[r2SCAN] LaPd₄Sn₆ (space group I-42m), (001) facet, film 10.0 angstroms in thickness: calculated band gap = 0.00 eV
[HSE06] RhPd₈ (space group I4/mmm), (110) facet, film 11.6 angstroms in thickness: calculated band gap = 0.00 eV